trigonal N2OsRe4Ti (space group P-3m1) was studied in r²SCAN, where its theoretical density equals 17.37 g/cm³, its E_hull (compound itself excluded from the hull) equals 75 meV per atom, its E_coh equals 7.06 eV/atom and its DOS at the Fermi level equals 0.42 per eV per atom.
Within r²SCAN, Zr7Pd13 (space group P4/mmm) is found to have a theoretical density of 9.69 g/cm³, an E_hull (compound itself excluded from the hull) of 11 meV per atom, an E_coh of 5.43 eV/atom and a DOS at the Fermi level of 0.52 per eV per atom.
orthorhombic BrCrO (space group Pmmn) was studied in r²SCAN+rVV10, where its theoretical density equals 4.73 g/cm³, its E_hull (compound itself excluded from the hull) equals 63 meV per atom and its E_coh equals 4.49 eV/atom.
Within r²SCAN+rVV10, tetragonal CdLiO4P (space group I-4) is found to have a theoretical density of 4.48 g/cm³, an E_hull (compound itself excluded from the hull) of 56 meV per atom and an E_coh of 4.79 eV/atom.
monoclinic Cl2MoO2 (space group Cc) was studied in r²SCAN+D4, where its theoretical density equals 3.12 g/cm³ and its E_hull (compound itself excluded from the hull) equals -41 meV per atom. Experimentally, Cl2MoO2 (phase not stated) has a density of 3.31 g/cm³ (290 K).
Within r²SCAN, CsCl-type BrK is found to have a theoretical density of 3.14 g/cm³, an E_hull (compound itself excluded from the hull) of 52 meV per atom and an E_coh of 3.03 eV/atom. In the lab, BrK (NaCl type, Fm-3m) shows a cohesive energy of 3.08 eV per atom. In the lab, BrK (cubic, Fm-3m) shows a density of 2.75 g/cm³ (specific gravity).
thiogallate-type Al2CdS4 was studied in r²SCAN+rVV10, where its theoretical density equals 3.13 g/cm³, its E_hull (compound itself excluded from the hull) equals -29 meV per atom and its E_coh equals 4.17 eV/atom. When Al2CdS4 (I-4) is measured, the density is 3.06 g/cm³ (thiogallate).
trigonal INbO6 (space group P312) was studied in r²SCAN+D4, where its theoretical density equals 4.41 g/cm³ and its E_hull (compound itself excluded from the hull) equals 189 meV per atom.
rutile O2Ti (space group P4_2/mnm) was studied in r²SCAN+rVV10, where its theoretical density equals 4.28 g/cm³, its E_hull (compound itself excluded from the hull) equals 9 meV per atom and its E_coh equals 6.91 eV/atom. Experimentally, it has a density of 4260 kg/m³, or 4.26 g/cm³ (rutile, 298 K) and a cohesive energy of 6.6 eV per atom (rutile).
tetragonal LaMgSb (space group I4/mmm) was studied in r²SCAN, where its theoretical density equals 5.59 g/cm³, its E_hull (compound itself excluded from the hull) equals 69 meV per atom, its E_coh equals 3.68 eV/atom and its DOS at the Fermi level equals 0.38 per eV per atom.
Within r²SCAN+rVV10, cubic Pt3Tl (space group Pm-3m) is found to have a theoretical density of 19.82 g/cm³, an E_hull (compound itself excluded from the hull) of 29 meV per atom, an E_coh of 5.25 eV/atom and a DOS at the Fermi level of 0.83 per eV per atom.
NaCl-type STh was studied in r²SCAN+rVV10, where its theoretical density equals 9.45 g/cm³, its E_hull (compound itself excluded from the hull) equals -197 meV per atom, its E_coh equals 6.83 eV/atom and its DOS at the Fermi level equals 0.62 per eV per atom. In the lab, STh (Fm-3m) shows a density of 9.5 g/cm³ (cubic, 293 K) and a cohesive energy of 6.55 eV per atom (heat of atomization).